Crystal	System	Theory	Remark	Result
Ca-Zr co-doped wurtzite Al₀.₇₅Sc₀.₂₅N with 4.17% Ca and 4.17% Zr on the cation sites	stress-free, one quasi-random Al32Sc12Zr2Ca2N48 cell, single domain	DFT-LDA	the same calculation in r2SCAN+rVV10 missed its lab check	piezoelectric tensor component d33 24.6 pm/V; piezoelectric tensor component d31 -9.2 pm/V; piezoelectric tensor component d15 -3.4 pm/V; effective thin-film piezoelectric constant d33,f, clamped in plane, along c 12.51 pm/V
Zn-Hf co-doped wurtzite AlN with 4.17% Zn and 4.17% Hf on the cation sites	stress-free, one quasi-random Al44Zn2Hf2N48 cell, single domain	DFT-LDA	the same calculation in r2SCAN+rVV10 missed its lab check	piezoelectric tensor component d33 7.3 pm/V; piezoelectric tensor component d31 -3.0 pm/V; piezoelectric tensor component d15 -3.3 pm/V; effective thin-film piezoelectric constant d33,f, clamped in plane, along c 5.21 pm/V
polar orthorhombic (Pca21) Hf0.25Zr0.75O2 with Ba on 6.25% of the cation sites and compensating vacancies on 3.12% of the O sites	stress-free, one quasi-random Zr23Hf7Ba2O62 cell, single domain, axis 1 the long one and 3 along the polarization as counted from fluorite	r2SCAN+rVV10	not checked against measurements	piezoelectric tensor component d33 -3.0 pm/V; piezoelectric tensor component d31 -1.9 pm/V; piezoelectric tensor component d32 -5.2 pm/V; piezoelectric tensor component d15 -4.3 pm/V; piezoelectric tensor component d24 5.7 pm/V; effective thin-film piezoelectric constant d33,f, clamped in plane, along c -5.18 pm/V
arsenic-substituted Al₀.₇₅Sc₀.₂₅N in the wurtzite structure at an anion-site concentration of 4.17%	stress-free, one quasi-random Al36Sc12N46As2 cell, single domain	r2SCAN meta-GGA	the same calculation in r2SCAN+rVV10 missed its lab check	piezoelectric tensor component d33 10.6 pm/V; piezoelectric tensor component d31 -4.0 pm/V; piezoelectric tensor component d15 -2.4 pm/V; effective thin-film piezoelectric constant d33,f, clamped in plane, along c 7.18 pm/V
polar orthorhombic (Pca21) ZrO2 with La on 6.25% of the cation sites and Nb on 6.25% of the cation sites	stress-free, one quasi-random Zr28La2Nb2O64 cell, single domain, axis 1 the long one and 3 along the polarization as counted from fluorite	r2SCAN meta-GGA	not checked against measurements	piezoelectric tensor component d33 -2.7 pm/V; piezoelectric tensor component d31 -6.6 pm/V; piezoelectric tensor component d32 -2.5 pm/V; piezoelectric tensor component d15 -5.0 pm/V; piezoelectric tensor component d24 10.2 pm/V; effective thin-film piezoelectric constant d33,f, clamped in plane, along c -5.20 pm/V
Mg-Ge co-doped wurtzite AlN with 8.33% Mg and 8.33% Ge on the cation sites	stress-free, one quasi-random Al40Mg4Ge4N48 cell, single domain	DFT (PBEsol)	the same calculation in r2SCAN+rVV10 missed its lab check	piezoelectric tensor component d33 6.2 pm/V; piezoelectric tensor component d31 -2.6 pm/V; piezoelectric tensor component d15 -3.4 pm/V; effective thin-film piezoelectric constant d33,f, clamped in plane, along c 4.61 pm/V
w-GaN with 6.25% Si and 2.08% compensating vacancies on the cation sublattice	stress-free, one quasi-random Ga44Si3N48 cell, single domain	DFT (PBEsol)	the same calculation in r2SCAN+rVV10 missed its lab check	piezoelectric tensor component d33 2.8 pm/V; piezoelectric tensor component d31 -1.4 pm/V; piezoelectric tensor component d15 -3.3 pm/V; effective thin-film piezoelectric constant d33,f, clamped in plane, along c 2.10 pm/V
Hf₀.₂₅Zr₀.₇₅O₂, polar orthorhombic Pca21 structure, O sublattice 1.56% vacant with no charge compensation	stress-free, one quasi-random Zr24Hf8O63 cell, single domain, axis 1 the long one and 3 along the polarization as counted from fluorite	r2SCAN meta-GGA	not checked against measurements	piezoelectric tensor component d33 -2.6 pm/V; piezoelectric tensor component d31 -3.2 pm/V; piezoelectric tensor component d32 -2.5 pm/V; piezoelectric tensor component d15 -3.2 pm/V; piezoelectric tensor component d24 7.9 pm/V; effective thin-film piezoelectric constant d33,f, clamped in plane, along c -4.30 pm/V
wurtzite GaN alloyed with Dy at 33.3% of the cation sites	stress-free, one quasi-random Ga32Dy16N48 cell, single domain	r2SCAN+rVV10	this method missed its lab check	piezoelectric tensor component d33 14.8 pm/V; piezoelectric tensor component d31 -6.6 pm/V; piezoelectric tensor component d15 -5.8 pm/V; effective thin-film piezoelectric constant d33,f, clamped in plane, along c 7.70 pm/V
wurtzite GaN alloyed with Nd at 8.33% of the cation sites	stress-free, one quasi-random Ga44Nd4N48 cell, single domain	r2SCAN meta-GGA	the same calculation in r2SCAN+rVV10 missed its lab check	piezoelectric tensor component d33 3.9 pm/V; piezoelectric tensor component d31 -1.9 pm/V; piezoelectric tensor component d15 -3.7 pm/V; effective thin-film piezoelectric constant d33,f, clamped in plane, along c 2.69 pm/V
wurtzite Al0.83Sc0.17N with La on 4.17% of the cation sites	stress-free, one quasi-random Al38Sc8La2N48 cell, single domain	r2SCAN+rVV10	this method missed its lab check	piezoelectric tensor component d33 9.8 pm/V; piezoelectric tensor component d31 -4.0 pm/V; piezoelectric tensor component d15 -4.1 pm/V; effective thin-film piezoelectric constant d33,f, clamped in plane, along c 6.41 pm/V
wurtzite ZnO alloyed with Sr at 16.7% of the cation sites	stress-free, one quasi-random Zn40Sr8O48 cell, single domain	r2SCAN+rVV10	this method missed its lab check	piezoelectric tensor component d33 19.8 pm/V; piezoelectric tensor component d31 -9.4 pm/V; piezoelectric tensor component d15 -16.7 pm/V; effective thin-film piezoelectric constant d33,f, clamped in plane, along c 8.33 pm/V
ZrO₂, polar orthorhombic Pca21 structure, O sublattice 1.56% vacant with no charge compensation	stress-free, Zr32O63 cell, single domain, axis 1 the long one and 3 along the polarization as counted from fluorite	DFT-LDA	not checked against measurements	piezoelectric tensor component d33 -4.6 pm/V; piezoelectric tensor component d31 -0.2 pm/V; piezoelectric tensor component d32 -2.8 pm/V; piezoelectric tensor component d15 -1.8 pm/V; piezoelectric tensor component d24 8.8 pm/V; effective thin-film piezoelectric constant d33,f, clamped in plane, along c -5.67 pm/V
Er-doped polar orthorhombic Hf₀.₅Zr₀.₅O₂ (Pca2₁) with Er on 18.8% of cation sites and charge-compensating vacancies on 4.69% of O sites	stress-free, one quasi-random Hf13Zr13Er6O61 cell, single domain, axis 1 the long one and 3 along the polarization as counted from fluorite	HSE06 hybrid DFT	not checked against measurements; the polar phase is strongly distorted; a more distorted form of the stress-free polar phase is lower; functionals disagree widely	piezoelectric tensor component d33 -0.8 pm/V; effective thin-film piezoelectric constant d33,f, clamped in plane, along c -1.32 pm/V
arsenic-substituted Al₀.₆₇Sc₀.₃₃N in the wurtzite structure at an anion-site concentration of 4.17%	stress-free, one quasi-random Al32Sc16N46As2 cell, single domain	HSE06 hybrid DFT	the same calculation in r2SCAN+rVV10 missed its lab check	piezoelectric tensor component d33 13.1 pm/V; piezoelectric tensor component d31 -4.8 pm/V; piezoelectric tensor component d15 -2.7 pm/V; effective thin-film piezoelectric constant d33,f, clamped in plane, along c 8.40 pm/V
wurtzite AlN co-doped with 12.5% Mg and 12.5% Hf on the cation sublattice, with the dopants forming complete columns along the c axis	stress-free, Al36Mg6Hf6N48 cell, single domain	DFT-LDA	the same calculation in r2SCAN+rVV10 missed its lab check	piezoelectric tensor component d33 12.3 pm/V; piezoelectric tensor component d31 -4.7 pm/V; piezoelectric tensor component d15 -2.9 pm/V; effective thin-film piezoelectric constant d33,f, clamped in plane, along c 8.07 pm/V
Cd-doped polar orthorhombic Hf₀.₅Zr₀.₅O₂ (Pca2₁) with Cd on 6.25% of cation sites and charge-compensating vacancies on 3.12% of O sites	stress-free, one quasi-random Hf15Zr15Cd2O62 cell, single domain, axis 1 the long one and 3 along the polarization as counted from fluorite	DFT-LDA	not checked against measurements	piezoelectric tensor component d33 -2.5 pm/V; piezoelectric tensor component d31 0.4 pm/V; piezoelectric tensor component d32 -3.1 pm/V; piezoelectric tensor component d15 -0.1 pm/V; piezoelectric tensor component d24 8.2 pm/V; effective thin-film piezoelectric constant d33,f, clamped in plane, along c -3.49 pm/V
Y,Ce-codoped polar orthorhombic (Pca2_1) Hf₀.₅Zr₀.₅O₂ with Y on 6.25% and Ce on 3.12% of the cation sites and compensating vacancies on 1.56% of the O sites	stress-free, one quasi-random Zr15Hf14Y2CeO63 cell, single domain, axis 1 the long one and 3 along the polarization as counted from fluorite	r2SCAN+rVV10	not checked against measurements	piezoelectric tensor component d33 -2.4 pm/V; piezoelectric tensor component d31 -1.3 pm/V; piezoelectric tensor component d32 -2.9 pm/V; piezoelectric tensor component d15 -1.6 pm/V; piezoelectric tensor component d24 7.8 pm/V; effective thin-film piezoelectric constant d33,f, clamped in plane, along c -3.76 pm/V
wurtzite ZnO alloyed with Ca at 16.7% of the cation sites	stress-free, one quasi-random Zn40Ca8O48 cell, single domain	DFT-LDA	the same calculation in r2SCAN+rVV10 missed its lab check	piezoelectric tensor component d33 23.9 pm/V; piezoelectric tensor component d31 -10.7 pm/V; piezoelectric tensor component d15 -13.6 pm/V; effective thin-film piezoelectric constant d33,f, clamped in plane, along c 9.35 pm/V
Zn-Zr co-doped wurtzite Al₀.₇₅Sc₀.₂₅N with 2.08% Zn and 2.08% Zr on the cation sites	stress-free, one quasi-random Al34Sc12ZrZnN48 cell, single domain	DFT-LDA	the same calculation in r2SCAN+rVV10 missed its lab check	piezoelectric tensor component d33 19.8 pm/V; piezoelectric tensor component d31 -7.4 pm/V; piezoelectric tensor component d15 -3.1 pm/V; effective thin-film piezoelectric constant d33,f, clamped in plane, along c 10.94 pm/V
polar orthorhombic (Pca21) Hf0.5Zr0.5O2 with Tm on 18.8% of the cation sites and compensating vacancies on 4.69% of the O sites	stress-free, one quasi-random Hf13Zr13Tm6O61 cell, single domain, axis 1 the long one and 3 along the polarization as counted from fluorite	DFT (PBEsol)	not checked against measurements; the polar phase is strongly distorted	piezoelectric tensor component d33 -1.2 pm/V; piezoelectric tensor component d31 2.1 pm/V; piezoelectric tensor component d32 -2.0 pm/V; piezoelectric tensor component d15 3.8 pm/V; piezoelectric tensor component d24 12.5 pm/V; effective thin-film piezoelectric constant d33,f, clamped in plane, along c -1.22 pm/V
wurtzite Ga₀.₇₅Sc₀.₂₅N alloyed with Al at 50% of the cation sites	stress-free, one quasi-random Al24Sc12Ga12N48 cell, single domain	r2SCAN meta-GGA	the same calculation in r2SCAN+rVV10 missed its lab check	piezoelectric tensor component d33 11.5 pm/V; piezoelectric tensor component d31 -4.4 pm/V; piezoelectric tensor component d15 -2.7 pm/V; effective thin-film piezoelectric constant d33,f, clamped in plane, along c 7.40 pm/V
wurtzite ZnS alloyed with Cd at 25% of the cation sites	stress-free, one quasi-random Zn36Cd12S48 cell, single domain	r2SCAN+rVV10	not checked against measurements	piezoelectric tensor component d33 3.9 pm/V; piezoelectric tensor component d31 -2.3 pm/V; piezoelectric tensor component d15 -6.7 pm/V; effective thin-film piezoelectric constant d33,f, clamped in plane, along c 2.30 pm/V
w-Zn₀.₆₇Mg₀.₃₃O with 2.08% Ge and 2.08% compensating vacancies on the cation sublattice	stress-free, one quasi-random Zn30Mg16GeO48 cell, single domain	DFT-LDA	the same calculation in r2SCAN+rVV10 missed its lab check	piezoelectric tensor component d33 16.1 pm/V; piezoelectric tensor component d31 -7.1 pm/V; piezoelectric tensor component d15 -11.6 pm/V; effective thin-film piezoelectric constant d33,f, clamped in plane, along c 7.87 pm/V